r2SCAN ΔSCF on r2SCAN+rVV10 geometries gives an N atom (bonded to 2 C and Zr) of intact adsorbed ZrCp(NMe2)3 on clean Al(111) (surface coverage 0.91 nm⁻²) (remark: its lab check passed, but had no case like this; partly dissociated, with a bond stretched by over 18%; the hole is probably overscreened in this small cell; a charge-transfer final state, so the main line may lie higher) a N 1s core-level binding energy relative to E_F (calibrated against one experimental peak) of 398.31 eV.
r2SCAN molecular dynamics gives the recoil ejection of Hf from the surface of originally bare monoclinic HfO2(-111) on which O has been replaced by 2 Br at 3.1 per nm² (kick along the outward normal to the Hf atom, which has 5 Hf-O and 2 Hf-Br bonds to the surface and lies 2.43 Å below the highest atom, 1.31 nm² cell at 0 K, one trajectory after a recoil of 18.24 eV, the departing fragment being the kicked atoms with any ligands that hung on them, less any that have broken away) (remark: may be off, as the trajectory didn't conserve energy well) a Δz_frag at t = 13.35 fs of 0.58 Å, a Δz_frag at t = 24.68 fs of 1.02 Å, a Δz_frag at t = 40.73 fs of 1.55 Å, a Δz_frag at t = 58.73 fs of 2.02 Å, a Δz_frag at t = 85.73 fs of 2.54 Å and a Δz_frag at t = 121.73 fs of 3.03 Å.
r2SCAN+rVV10 predicts that ZrO2 in the tetragonal P42/nmc structure with Sc replacing 6.25% of the cations and H replacing 3.12% of the anions (zero stress, one Zr30Sc2O62H2 special quasirandom structure (SQS)) (remark: not checked against measurements) has an arithmetic mean of the Voigt and Reuss bulk moduli of 186 GPa and a Hill shear modulus, G_H of 74 GPa.
hybrid DFT (HSE06) predicts that B on C's site next to Si on C's site in C (Fd-3m) (charge 0, spin 1/2, about C3v symmetry, nucleus: B with 3 C at 1.54 Å and 1 Si at 1.83 Å, part of the defect and with the most spin) has a boron-11 quadrupole coupling constant (QCC) of 1.78 MHz, a quadrupolar asymmetry parameter η_Q of 0.00, a spin-up minus spin-down electron count in the atom's Voronoi cell of 0.311 electrons, a spin-up minus spin-down s occupation in the atom's PAW sphere of 0.014 electrons and a p-projected spin magnetization within the atom's PAW sphere of 0.223 electrons.
DFT-PBEsol predicts that the band of the O-H stretch of weakly hydrogen-bonded OH bonded to Si (the higher in wavenumber of 2 such; 3 modes per cell) at the reacting site before the step O-H* + Hf(OiPr)4 → O-Hf(OiPr)3* + iPrOH on hydroxylated (101) face of α-cristobalite SiO2 with 4.9 OH nm⁻² present as single silanols (cell area 1.6 nm²) (remark: not checked against measurements; rough, from few k-points) has an absolute IR intensity A per cell (E ∥ surface, both directions summed) of 1200 km/mol.
DFT (r2SCAN) predicts that Zn at the Σ19 (331)[1-10] symmetric tilt grain boundary in fcc Cu (one solute atom per 1.11 nm²) (remark: only its sign was checked against measurements) has a ΔW_sep per solute atom (Rice-Wang), solute at the most stable site of either fracture surface, negative for embrittlement of -0.23 eV and a ΔW_sep (solute at its lowest-energy fracture-surface site) of -0.03 J/m^2.
rev-vdW-DF2 gives the reaction AlI3* → AlI2* + I* on Al-terminated γ-TiAl(110) precovered with 4.4 N(CH3)2 per nm² (1.37 nm² cell) (remark: this method missed its lab check on clean surfaces' barriers; the surface itself rearranges; the layer rearranges into a higher form than its reference, and a lower one may exist; the saddle has no imaginary mode on a rigid slab) a barrier height from the adsorbed reactant to the transition state of 1.04 eV.
DFT (r2SCAN) predicts that an additional zinc atom in the amorphous GeO2 matrix (charge state +2, averaged over the lowest-energy site in each cell) (remark: a learned potential made the glass) has a Zn Bader charge of 1.40 e and a total spin moment of the cell of 0.0 μ_B.